* S substituting for Ni at the Σ11 (113)[1-10] symmetric tilt grain boundary in fluorite NiSi2, one solute atom per 0.72 nm²: r²SCAN (remark: not checked against measurements; the solute relaxes over 1 Å off that site) impurity segregation energy at the most favourable site with respect to a substitutional lattice site in bulk NiSi2 (negative = exothermic) -1.98 eV